gaseous [Ba(NEt2)2]2; PBE0-D3(BJ); shortest Ba-N distance, centre to ligand 2.433 Å; r_max(Ba–N), central atom to ligand 2.713 Å; IAO partial charge of the central Ba atom 1.86 e; central-atom Ba charge from Bader charge analysis 1.52 e; r(M···M) between the two central atoms 3.977 Å
gaseous Ba(Me-amd)2, Me-amd: N,N'-dimethylacetamidinato; PBE0-D3(BJ); shortest Ba-N distance, centre to ligand 2.630 Å; r_max(Ba–N), central atom to ligand 2.651 Å; IAO partial charge of the central Ba atom 1.86 e; central-atom Ba charge from Bader charge analysis 1.63 e